* pristine (110) face of NiAl, ordered monolayer of the phosphonic acid C6H7O3P (R-PO(OH)2 → RPO3H* + ½ H2, R = phenyl), 3.46 molecules per nm², 2 per cell: r²SCAN+rVV10 on rev-vdW-DF2 geometries (remark: this kind of calculation missed its lab check; such changes were mostly too negative) change in work function on coating -2.00 eV
* clean Ag(111), ordered monolayer of the alcohol C10H5F17O (R-OH → RO* + ½ H2, R = 1H,1H,2H,2H-perfluorodecyl), 2.32 molecules per nm², 1 per cell: r²SCAN+rVV10 on rev-vdW-DF2 geometries (remark: this kind of calculation missed its lab check; such changes were mostly too negative) change in work function on coating -0.03 eV